α-cristobalite SiO2(101) with 4.9 single silanols per nm², reaction O-Sb(NMe2)2* + H2S → O-Sb(NMe2)(SH)* + HNMe2 (co-reactant's ligand exchange; following O-H* + Sb(NMe2)3 → O-Sb(NMe2)2* + HNMe2; the grafted Sb is bonded to one O of the surface), 1.63 nm² cell by ωB97M-V//r2SCAN+rVV10 with a CCSD(T) cluster correction (remark: not checked against measurements) => reactant adsorption energy (negative if bound) -0.39 eV, energy change on going from the separated reactants to the separated products -0.35 eV, E(adsorbed products) − E(separated reactants), before desorption -0.75 eV, energy of desorption of the gaseous product 0.41 eV